According to PBE, NaLiPNbS$_{6}$ in R3 (remark: doubtful: the cell and its end members may not have kept one structure) has a mixing energy relative to Li$_{2}$PNbS$_{6}$ and Na$_{2}$PNbS$_{6}$ in the R3 structure of -6.523 meV atom⁻¹.